First-principles data

Ti2AlC MAX phase, at a pressure of 3 GPa by DFT-PBE -> lowest Γ-point phonon frequency excluding acoustic modes (imaginary reported as negative) 98.83 1/cm
rhombohedral ordered Cd0.5Hg0.5Se0.5Te0.5 [R3m, No. 160], +2% equibiaxial strain in (0001) by DFT-PBE -> lowest Γ-point phonon frequency excluding acoustic modes (imaginary reported as negative) 26.06 1/cm
galena (PbS) [Fm-3m, No. 225], +3.6% shear, axes [001] and [110] by PET-MAD-S 1.6 (machine-learned potential) -> lowest Γ-point phonon frequency excluding acoustic modes (imaginary reported as negative) 62.66 1/cm
HgZnTe2 [R3m], +3% biaxial strain in the (0001) plane by PET-OMAD-S (machine-learned potential) -> lowest Γ-point phonon frequency excluding acoustic modes (imaginary reported as negative) 27.30 1/cm
GeZrO4 [Pmn21] by SevenNet-l3i5 (machine-learned potential) -> lowest Γ-point phonon frequency excluding acoustic modes (imaginary reported as negative) 101.0 1/cm
elpasolite Cs2NaScBr6 [Fm-3m] by DFT-PBEsol -> lowest Γ-point phonon frequency excluding acoustic modes (imaginary reported as negative) 13.03 1/cm, mean electronic dielectric constant ε∞ 3.409, orientationally averaged refractive index in the long-wavelength limit 1.846, birefringence (ne − no) 0.000
NbW3 [P4/mmm] by SevenNet-0 (machine-learned potential) -> lowest Γ-point phonon frequency excluding acoustic modes (imaginary reported as negative) 68.17 1/cm
C, isolated sheet, +1.5% uniaxial strain along the shortest lattice vector by DFT-PBE -> lowest Γ-point phonon frequency excluding acoustic modes (imaginary reported as negative) 870.9 1/cm